Computed values

With r²SCAN, we obtain for WAl₂ (P6₄22) a distance between the nearest tungsten and aluminum atoms of 2.65 angstrom.
Calculations on YNpAs₂ (P4/mmm) with r²SCAN yield a distance between the nearest neptunium and arsenic atoms of 2.94 angstrom and a distance between the nearest yttrium and arsenic atoms of 2.94 angstrom.
Calculations on CsRb₂NpCl₈ (P2/m) with r²SCAN+rVV10 yield a distance between the nearest neptunium and chlorine atoms of 2.57 angstrom, a smallest chlorine–chlorine separation d_min of 2.97 angstrom, a distance between the nearest rubidium and chlorine atoms of 3.19 angstrom and a distance between the nearest cesium and chlorine atoms of 3.41 angstrom.
Calculations on C₂₄H₁₂F₈I₂N₆O₂ (P1̄) with r²SCAN+rVV10 yield a distance between the nearest hydrogen and oxygen atoms of 0.99 angstrom, a distance between the nearest carbon and hydrogen atoms of 1.08 angstrom, a smallest nitrogen–nitrogen separation d_min of 1.26 angstrom, a distance between the nearest carbon and nitrogen atoms of 1.28 angstrom, a distance between the nearest carbon and fluorine atoms of 1.33 angstrom and a smallest carbon–carbon separation d_min of 1.38 angstrom.
Calculations on Pd₂SnBi (Pbcm) with r²SCAN yield a distance between the nearest palladium and tin atoms of 2.72 angstrom and a distance between the nearest palladium and bismuth atoms of 2.82 angstrom.
Calculations on Ca₃Ga₂As₄ (Pnnm) with r²SCAN yield a distance between the nearest gallium and arsenic atoms of 2.46 angstrom and a distance between the nearest calcium and arsenic atoms of 2.90 angstrom.
Calculations on Nb5Ge (Cmmm) with r²SCAN yield a smallest niobium–niobium separation d_min of 2.79 angstrom and a distance between the nearest niobium and germanium atoms of 2.81 angstrom.
Calculations on Sc₃RhAu₂ (P4/mmm) with r²SCAN yield a distance between the nearest scandium and rhodium atoms of 2.81 angstrom and a distance between the nearest scandium and gold atoms of 2.91 angstrom.
Calculations on Rh₅Zn₂Al (I4/mmm) with r²SCAN yield a distance between the nearest rhodium and zinc atoms of 2.62 angstrom, a distance between the nearest rhodium and aluminum atoms of 2.64 angstrom and a smallest rhodium–rhodium separation d_min of 2.64 angstrom.
With r²SCAN, we obtain for Na₂Hf₂ZrS₆ (C2/m) a distance between the nearest hafnium and sulfur atoms of 2.56 angstrom, a distance between the nearest zirconium and sulfur atoms of 2.60 angstrom and a distance between the nearest sodium and sulfur atoms of 2.83 angstrom.
With r²SCAN, we obtain for CaAuInGa (Cmc2₁) a distance between the nearest gold and gallium atoms of 2.73 angstrom, a distance between the nearest gold and indium atoms of 2.82 angstrom and a distance between the nearest calcium and gold atoms of 3.08 angstrom.
Calculations on LiMgPtAl (F4̄3m) with r²SCAN yield a distance between the nearest lithium and aluminum atoms of 2.68 angstrom, a distance between the nearest lithium and magnesium atoms of 2.68 angstrom and a distance between the nearest magnesium and platinum atoms of 2.68 angstrom.
Calculations on HgAsP (P1) with r²SCAN yield a smallest phosphorus–phosphorus separation d_min of 2.21 angstrom, a distance between the nearest arsenic and phosphorus atoms of 2.36 angstrom, a distance between the nearest mercury and phosphorus atoms of 2.52 angstrom and a smallest mercury–mercury separation d_min of 2.95 angstrom.
With r²SCAN+U, we obtain for BaNiPdO₄ (Imma) a distance between the nearest palladium and oxygen atoms of 2.03 angstrom, a distance between the nearest nickel and oxygen atoms of 2.12 angstrom and a distance between the nearest barium and oxygen atoms of 2.38 angstrom.
Calculations on CuS2Cl (P21/c) with r²SCAN+rVV10 yield a smallest sulfur–sulfur separation d_min of 1.95 angstrom, a distance between the nearest copper and sulfur atoms of 2.22 angstrom and a distance between the nearest copper and chlorine atoms of 2.27 angstrom.
With r²SCAN, we obtain for Rb₃(B₁₂H₁₂)Br (R3̄m) a distance between the nearest boron and hydrogen atoms of 1.19 angstrom, a distance between the nearest rubidium and hydrogen atoms of 2.97 angstrom and a distance between the nearest hydrogen and bromine atoms of 3.32 angstrom.
With r²SCAN+U+rVV10, we obtain for Tl₆VBr₈ (Fm3̄m) a distance between the nearest vanadium and bromine atoms of 2.70 angstrom and a distance between the nearest thallium and bromine atoms of 3.26 angstrom.
With r²SCAN, we obtain for NaLi3SiO4 (I41/a) a distance between the nearest silicon and oxygen atoms of 1.63 angstrom, a distance between the nearest lithium and oxygen atoms of 1.84 angstrom and a distance between the nearest sodium and oxygen atoms of 2.41 angstrom.
Calculations on Mg₂MnIr₅B₂ (P4/mbm) with r²SCAN yield a distance between the nearest iridium and boron atoms of 2.15 angstrom, a distance between the nearest manganese and iridium atoms of 2.59 angstrom and a distance between the nearest magnesium and boron atoms of 2.64 angstrom.
Calculations on C₈H₃F₂MnO₅ (P2₁/c) with r²SCAN+rVV10 yield a distance between the nearest hydrogen and carbon atoms of 1.08 angstrom, a distance between the nearest carbon and oxygen atoms of 1.14 angstrom, a smallest carbon–carbon separation d_min of 1.33 angstrom, a distance between the nearest carbon and fluorine atoms of 1.38 angstrom and a distance between the nearest manganese and carbon atoms of 1.81 angstrom.
With r²SCAN, we obtain for Ba₄Rh₃ZrO₁₂ (R3̄m) a distance between the nearest rhodium and oxygen atoms of 1.98 angstrom, a distance between the nearest zirconium and oxygen atoms of 2.08 angstrom and a distance between the nearest barium and oxygen atoms of 2.83 angstrom.
Calculations on CuMgAuO₄ (Imma) with r²SCAN+U yield a distance between the nearest copper and oxygen atoms of 1.84 angstrom, a distance between the nearest magnesium and oxygen atoms of 1.94 angstrom and a distance between the nearest gold and oxygen atoms of 1.98 angstrom.
With r²SCAN, we obtain for Cs₃K₂YF₉ (P3̄m1) a distance between the nearest yttrium and fluorine atoms of 2.16 angstrom, a distance between the nearest potassium and fluorine atoms of 2.50 angstrom and a distance between the nearest cesium and fluorine atoms of 3.33 angstrom.
Calculations on Y₂PtZn₅ (Cmcm) with r²SCAN yield a smallest zinc–zinc separation d_min of 2.46 angstrom, a distance between the nearest platinum and zinc atoms of 2.52 angstrom, a distance between the nearest yttrium and zinc atoms of 2.97 angstrom and a distance between the nearest yttrium and platinum atoms of 3.01 angstrom.